Simulation summary

SC16 gallium arsenide / LDA / unit-cell edge length a 6.889 Å / mass per unit volume 5.876 g/cm3 / ⟨d_NN⟩ 2.417 Å / minimum distance from As to its nearest neighbors 2.417 Å / d_max from As to its first coordination shell 2.483 Å; vs experiment: GaAs (cubic, F-43m): density = 5.32 g/cm³ (298 K)